{"formula": "Mg₃Pt₆Co₂Ni", "sg": "C2/m, no. 12", "xc": "DFT-r2SCAN", "mean nearest-neighbour (NN) distance of nickel for a coordination number of 12 [Å]": 2.733, "mean nearest-neighbour (NN) distance of cobalt for a coordination number of 12 [Å]": 2.728}
{"formula": "FeNiPd₇", "sg": "Fmm2, no. 42", "xc": "DFT-r2SCAN", "mean nearest-neighbour (NN) distance of nickel for a coordination number of 12 [Å]": 2.685}